DFT results

Formula, Space group, System, Method, Remark, Result
aqueous Sn–O cleavage reaction between NH2OH (reacting at its O site) and Sn(OH)3-OSn(OH)3 (a molecular model of SnO2), -, "3 added explicit waters, c(etchant) = 1 mol/L, via initial addition of the new group to the metal", ωB97M-V/SMD//B3LYP-D4, "this method missed its lab check; includes the metal's uptake of water; the metal may hold too few waters; forms with a further bridge, which can be much lower, were left out", "ΔG(separated reactants → Int3, 25 °C) with the bond unbroken and a new metal-bound group other than H₂O -50.7 kJ mol⁻¹; Gibbs free energy change from the separated reactants to the product complex at 25 °C -50.1 kJ mol⁻¹"
TiN(100) (clean surface), -, "C atom (bonded to H and 2 C; one of 3 alike) of intact adsorbed Pt(MeCp)Me3, coverage 0.86 × 10¹⁴ cm⁻²", RPBE ΔSCF on r2SCAN+rVV10 geometries, "its lab check passed, but had no case like this; partly dissociated, with a bond stretched by over 18%", C 1s core-level binding energy relative to E_F (calibrated against one experimental peak) 284.42 eV
amorphous InGaZnO4 of low density (4.75 g/cm³), -, "O atom (bonded to 2 In and 1 Ga; 3.14 Å from the defect) at interstitial H (charge -1; as a hydroxyl; nearest metals Zn at 2.5 Å, In at 2.9 Å, Ga at 3.3 Å, Ga at 3.4 Å and Zn at 3.6 Å)", LAK on r2SCAN geometries, "such values missed their lab check; a learned potential made the glass; it may ionize in a larger cell; metals trap two of the electrons, and in HSE06 such forms are almost never as stable as charge +1", NQCC C_Q for ¹⁷O 4.40 MHz
amorphous In-Ga-Zn oxide (In:Ga:Zn = 4:2:3), -, "O atom (bonded to 4 In; 2.97 Å from the defect) at interstitial H (charge +1; as a hydroxyl; nearest metals Zn at 2.5 Å, In at 2.6 Å, Ga at 2.6 Å, In at 3.3 Å and Ga at 3.4 Å)", LAK on r2SCAN geometries, such values missed their lab check; a learned potential made the glass; includes a lasting rearrangement of the glass, NQCC C_Q for ¹⁷O 2.33 MHz
neutral Be atom interacting with a neutral Sn atom in vacuum, -, "lowest-energy electronic solution found, vs. two non-interacting atoms", scalar-relativistic Hartree-Fock, not checked against measurements, V(r = 0.4 Å) 815.4 eV; V(r = 0.45 Å) 604.0 eV; V(r = 0.5 Å) 461.4 eV; V(r = 0.6 Å) 278.4 eV; V(r = 0.7 Å) 167.7 eV; V(r = 0.8 Å) 103.9 eV
α-AlF3(01-12) (CN = 5 site), -, "reaction Al* + 3 F* + C2H6(g) → Al vacancy + AlF2(C2H5)(g) + HF(g) at a top Al atom (originally bonded to 5 F), surface unit cell of 1.92 nm²", RPBE//r2SCAN+rVV10, r2SCAN+rVV10 missed its lab check on which materials etch, overall reaction energy per removed atom 4.98 eV
CH3C(CH)O_ads on molybdenum (110), -, -, RPBE//rev-vdW-DF2, the same calculation in rev-vdW-DF2 missed its lab check, "E_form (ref. CH4(g), H2O(g), H2(g)) 2.71 eV"
"cleavage of hydrogen from surface-bound CH3NH, with CH3N and H both staying adsorbed, on tetragonal MoSi2(112) terminated by silicon", -, -, harmonic transition-state theory on rev-vdW-DF2, this method missed its lab check on barriers, "decadic logarithm of the forward rate coefficient in s⁻¹ at 200 °C -3.1; decadic logarithm of the forward rate coefficient in s⁻¹ at 300 °C -0.4; decadic logarithm of the forward rate coefficient in s⁻¹ at 400 °C 1.4; log₁₀(k_−1/s⁻¹), reverse step, per site with θ = 1 for each reacting adsorbate, T = 300 °C -1.2"
SiCH3 adsorbed on Si-terminated TaSi2(10-12), -, -, rev-vdW-DF2, -, nearest-neighbor distance from adsorbate Si to surface Si 2.43 Å; closest Si(ads)–Ta(surf) contact 2.69 Å; C-H bond length of the adsorbed species 1.10 Å; C-Si bond length of the adsorbed species 1.89 Å
SiGe, F-43m, "recoiling Ge atom, bonded to 4 Si, 144-atom cell at 0 K, kicked about 3° off [-1-1-1], 3° from pointing at a bonded neighbour, on a line that passes 0.1 Å from the Si atom 2.4 Å ahead, one trajectory after a recoil of 11.9 eV", r2SCAN molecular dynamics, -, primary knock-on atom (PKA) kinetic energy E_k at a simulation time of 7.07 fs 10.49 eV; primary knock-on atom (PKA) kinetic energy E_k at a simulation time of 9.2 fs 9.36 eV; primary knock-on atom (PKA) kinetic energy E_k at a simulation time of 13.92 fs 5.98 eV; primary knock-on atom (PKA) kinetic energy E_k at a simulation time of 19.23 fs 2.75 eV; primary knock-on atom (PKA) kinetic energy E_k at a simulation time of 26.51 fs 1.00 eV; primary knock-on atom (PKA) kinetic energy E_k at a simulation time of 40.28 fs 0.31 eV
amorphous oxide of Ga and Zn in the atomic ratio 5:1, -, "Ga atom (neighbours O at 1.88, 1.89, 1.90 and 2.10 Å; nearest metal Ga at 2.74 Å; 1.93 Å from the defect) with the most spin in its sphere at an O vacancy (charge +1; the missing O was bonded to 3 Ga and 1 Zn; nearest metals Ga at 1.6 Å, Ga at 1.9 Å, Zn at 2.6 Å, Ga at 2.8 Å and Ga at 3.6 Å)", HSE06 on r2SCAN geometries, a learned potential made the glass; this form is never the stable one in HSE06, integrated s spin density within the atom's PAW sphere 0.056 electrons; on-site p spin magnetisation within the PAW radius 0.082 electrons; local d spin magnetization in the PAW sphere 0.015 electrons
"amorphous Si30B8O72 (borosilicate glass, 4 B : 15 Si)", -, "reaction Si-O + HF → Si-F + H-O of one molecule with one Si-O bond, for one representative 1.63 Å Si–O bond, attacked Si coordinated by 4 O, leaving O by 2 Si, Si–O–Si angle 126°", rev-vdW-DF2 on r2SCAN+rVV10 geometries, not checked against measurements; the glass is a bond-switching model, insertion energy of the intact molecule from the gas phase to a site beside the bond in the empty glass -0.29 eV
"hydroxylated α-cristobalite SiO2(101) (4.9 OH/nm², single silanols)", -, "etch step (*O)3SiF + H2O(g) + H2O(g) → (*O)2SiF(OH) + *OH + H2O(g) (H2O breaking the Si-O back bond, with a second H2O as the proton's relay), 1.63 nm² supercell", HSE06-D3(BJ)//r2SCAN+rVV10 with a ωB97M-V cluster correction, r2SCAN+rVV10 missed its lab check on barriers, "reaction barrier measured from the adsorbed initial state 1.48 eV; relative TS energy (separated reactants = 0) 0.35 eV; E_a,rev (from adsorbed products) 0.42 eV"
amorphous oxide of In and Zn in the atomic ratio 1:3, -, "O atom (bonded to 1 In and 3 Zn; 3.83 Å from the defect) at interstitial H (charge +1; as a hydroxyl; nearest metals Zn at 2.2 Å, Zn at 2.3 Å, In at 2.7 Å, In at 2.8 Å and Zn at 2.9 Å)", r2SCAN meta-GGA, such values missed their lab check; a learned potential made the glass, NQCC C_Q for ¹⁷O 2.51 MHz; EFG asymmetry parameter η 0.73
CH3N(CH2)CH3* → N(CH3)2* + CH2* on Al-terminated Al3Ta(110), -, -, rev-vdW-DF2, -, "d_TS(C-N), breaking bond 2.37 Å; transition-state imaginary-mode wavenumber with immobile slab atoms, sign dropped 252 cm-1; Bader charge on the adsorbate in the transition state (net) -1.42 e; ZPE difference between transition state and initial state -0.15 eV"
"dissociative (e,2e) reaction of gas-phase WCl3Br leading to neutral WCl3 and the Br⁺ ion", -, -, PBE0-D3(BJ)//ωB97X-D3(BJ), not checked against measurements, "E_th (thermochemical, 0 K) 15.00 eV"
bare Cu(111), -, "Si atom (bonded to 3 H and C, and to 2 Cu of the surface) of intact adsorbed SiH3Me, coverage 1.14 per nm²", PBEsol ΔSCF on r2SCAN+rVV10 geometries, "its lab check passed, but had no case like this", Si 2p3/2 core-level binding energy relative to E_F (calibrated against one experimental peak) 100.19 eV
gallium arsenide (GaAs), F-43m, [211] tensile deformation with full transverse and shear relaxation, DFT (PBEsol), -, true stress in tension at 15% strain 12.2 GPa; true stress in tension at 17.5% strain 12.9 GPa; true stress in tension at 18.8% strain 13.0 GPa; true stress in tension at 20% strain 12.9 GPa; true stress in tension at 21.2% strain 12.8 GPa; true stress in tension at 22.5% strain 12.2 GPa
"CHCHCHCC* → CHCHCH* + C2* on Si/CoSi2(111) (Si-terminated substrate, 16.1 added Si/nm²)", -, 1.12 nm² surface supercell, harmonic transition-state theory on RPBE//rev-vdW-DF2, the surface itself rearranges, decadic logarithm of the forward rate coefficient in s⁻¹ at 200 °C -3.5; decadic logarithm of the forward rate coefficient in s⁻¹ at 300 °C -0.6; decadic logarithm of the forward rate coefficient in s⁻¹ at 400 °C 1.5
tetragonal (P42/nmc) HfO2 with Y on 6.25% of the cation sites and compensating vacancies on 1.56% of the O sites, -, "clamped to the polar phase's (111) plane at 0% biaxial strain, in its own lowest orientation, one quasi-random Hf30Y2O63 cell", r2SCAN+rVV10, "the tetragonal cell is distorted, and is tetragonal only on average", average Z*_Born(Y) 3.95 e; average Z*_Born(Hf) 5.21 e; average Z*_Born(O) -2.61 e
Rh atom inserted into amorphous WSi2, -, "starting positions at the largest voids, after relaxation, mean over sites", RPBE on r2SCAN geometries, not checked against measurements; a learned potential made the glass, E_sol (ref. bulk Rh) -1.85 eV
non-crystalline Si3N4 with areal densities of 4.3 F and 4.3 NH per square nanometre, -, "reaction F* + RuO4 → RuO4F* (bound by one of its O in the place of that F), A = 1.16 nm², P = 10 Pa", transition-state theory on r2SCAN+rVV10, this method missed its lab check on sticking probabilities; a higher saddle may lie on the way; its edge-sharing tetrahedra may be unusually reactive; one patch of a glass that a learned potential made; the slab has a lower form; with estimated vibrations, log10 of the pre-exponential factor for the reaction from the adsorbed state in s⁻¹ at 250 °C 11.1; log10(k/s⁻¹) from the adsorbed state at 250 °C -2.9
bixbyite indium(III) oxide, -, "Cu(i) diffusion, path: the lowest for long-range travel, charge +1", HSE06 hybrid DFT, not checked against measurements, "migration energy barrier 0.27 eV; ΔV_m (> 0 if the migration barrier rises under compression) -0.7 Å^3; strain derivative of the migration barrier for biaxial strain in the (001) plane (tensile positive), minimum over orientations -2 meV/%; rate of change of the diffusion barrier with equibiaxial tensile strain in the (001) plane, highest value over orientations 24 meV/%; min. dE_m/dε over orientations (uniaxial stress ∥ [110], tensile ε > 0) -20 meV/%; highest change in migration barrier per unit tensile strain over all orientations, uniaxial stress along [110] 36 meV/%"
scission of surface-bound CH2CO into surface-bound CH2 and CO on Rh(111), -, -, optB88-vdW//rev-vdW-DF2, not checked against measurements, reaction energy with each species adsorbed separately -0.69 eV